a free-standing (-111) film of 5 cation layers cut from monoclinic (P21/c) ZrO2, with 5 H2O taken up on each face per 44 Å² cell by one-shot HSE06 on r2SCAN+rVV10 orbitals and geometries (remark: not checked against measurements; some molecules are loosely bound and turn easily; sensitive to the arrangement of H; the k-mesh can miss a band edge) => E_vac − E_VBM averaged over both surfaces 6.49 eV, χ (mean of both faces) 1.09 eV, computed VBM–CBM gap (counting any surface states) 5.40 eV
Zn solute at the (11-21)[1-100] symmetrical tilt grain boundary in hcp Ru, most stable site, one solute atom per 0.84 nm² by DFT (r2SCAN) => distance from the Zn solute to the nearest Ru atom 2.54 Å, Zn solute charge from Bader analysis 0.30 e, site volume of the Zn solute from Voronoi tessellation 13.9 Å³
α-cristobalite SiO2(101) with a surface OCH3 density of 4.9 nm⁻², band of the antisymmetric C-H stretch of CH3 bonded to O (16 modes per cell), 1.6 nm² cell by DFT (PBEsol) (remark: such values missed their lab check in r2SCAN+rVV10) => intensity-weighted average harmonic wavenumber 3007 cm^-1
low-density a-InGaZnO4 model with ρ = 5.53 g·cm⁻³, Ga atom (bonded to 5 O; 2.85 Å from the defect) at interstitial H (charge -1; as a hydroxyl; nearest metals Zn at 2.6 Å, In at 2.8 Å, Ga at 2.9 Å, Ga at 2.9 Å and In at 3.1 Å) by LAK on r2SCAN geometries (remark: such values missed their lab check; a learned potential made the glass; it may ionize in a larger cell; metals trap two of the electrons, and in HSE06 such forms are almost never as stable as charge +1) => C_Q (e²qQ/h) of ⁷¹Ga -16.1 MHz